Q: What does r2SCAN meta-GGA give for FeBe2 (space group Fd-3m)?
A: The ΔEf is -0.23 eV atom⁻¹.

Task: estimate the r2SCAN meta-GGA result for CeBC (space group No. 63).
Answer: ΔEf -0.47 eV atom⁻¹

Task: estimate the r2SCAN meta-GGA result for PdSrTeF (space group No. 129).
Answer: ΔEf -2.11 eV atom⁻¹

Task: estimate the r2SCAN+U result for MnCsF4 (space group No. 55).
Answer: ΔEf -2.97 eV atom⁻¹

Q: What does r2SCAN meta-GGA give for NiCoFeGe (space group No. 31)?
A: The ΔEf is -0.12 eV atom⁻¹.

Q: What does r2SCAN+U give for Fe5(OH)3F7 (space group Cm)?
A: The ΔEf is -2.01 eV atom⁻¹.

Task: estimate the HSEsol result for Be2BPS6 (space group No. 5).
Answer: ΔEf -0.65 eV atom⁻¹

Q: What does r2SCAN meta-GGA give for Ir3Co2Fe3 (space group No. 166)?
A: The ΔEf is -0.11 eV atom⁻¹.

Q: What does r2SCAN meta-GGA give for MoNaK2F6 (space group No. 225)?
A: The ΔEf is -2.93 eV atom⁻¹.

Task: estimate the r2SCANh result for OsCrSr2O6 (space group No. 124).
Answer: ΔEf -2.42 eV atom⁻¹

Q: What does GGA-PBE give for CrGe2O6 (space group No. 136)?
A: The ΔEf is -1.66 eV atom⁻¹.

Task: estimate the r2SCAN meta-GGA result for TcSi2 (space group No. 225).
Answer: ΔEf 0.05 eV atom⁻¹

Task: estimate the r2SCAN meta-GGA result for half-Heusler SnPtHf (without spin polarization).
Answer: ΔEf -1.08 eV atom⁻¹

Q: What does r2SCAN meta-GGA give for Li3PS4 (space group Pnma)?
A: The ΔEf is -1.06 eV atom⁻¹.

Task: estimate the GGA-PBE result for Li2SiS3 (space group No. 36).
Answer: ΔEf -1.07 eV atom⁻¹

Q: What does r2SCAN meta-GGA give for Ti2ThN4 (space group No. 62)?
A: The ΔEf is -1.71 eV atom⁻¹.